Simulation summary

## α-cristobalite SiO2(101) with 4.9 single silanols per nm², C atom (in C10H10LaO3; bonded to H, 2 C and La; C-C 1.42 to 1.51 Å, C-La 2.68 Å) of the adsorbed product of the step O-La(C5H5)2* + O3 → O-La(C5H5)(C5H5O3)* (earlier: LaCp3 binds at O-H and loses Cp as CpH), coverage 0.61 per nm²
r2SCAN on r2SCAN+rVV10 geometries results
remark: the product may have lower forms
Bader atomic charge q(C) in the electronic ground state: -0.20 e
net Bader charge of the core-ionized carbon atom, core-hole charge included: -1.22 e
ΔN_Bader of the adsorbate (core-hole state minus ground state, overestimates charge transfer): 0.12

## monoclinic HfO2 with a fluorinated (001) face carrying bridging fluorine at an areal density of 7.6 nm⁻², C atom (bonded to 3 F and C; C-F 1.33 to 1.37 Å, C-C 1.52 Å) of intact adsorbed hexafluoroacetylacetone (enol), at a coverage of 0.95/nm²
r2SCAN on r2SCAN+rVV10 geometries results
remark: one of several forms of this termination; the surface is metastable, as it has a lower form; at best metastable, as a reacted form is lower
Bader atomic charge q(C) in the electronic ground state: 1.83 e
net Bader charge of the core-ionized carbon atom, core-hole charge included: 0.87 e
ΔN_Bader of the adsorbate (core-hole state minus ground state, overestimates charge transfer): 0.15